Simulation summary

a-SiO₂ with a surface OH coverage of 4.1 per nm², reaction O-H* + Ru(tmm)(CO)3 → O-Ru(CO)3(tmm·H)* (Ru(tmm)(CO)3 = tricarbonyl(trimethylenemethane)ruthenium) at a full inhibitor layer of butyl(dimethylamino)dimethylsilane (bound by SiMe2(nBu)(NMe2) + H* → SiC6H15* + C2H7N; 2.1 per nm²), 1.45 nm² cell, gas at 10 Pa by transition-state theory on ωB97M-V//r2SCAN+rVV10 (remark: not checked against measurements; from a constrained structure, not a true saddle; one patch of a glass that a learned potential made; the slab has a lower form; with estimated vibrations) → Arrhenius activation energy of the reaction from the adsorbed state (250 °C) 1.53 eV, log10 of the rate constant of the reaction from the adsorbed state in s⁻¹ (250 °C) -2.8, log10 of the reverse rate constant in s⁻¹ (250 °C) 2.0, log10 of the forward rate per site in s⁻¹, ignoring the reverse reaction (250 °C) -12.7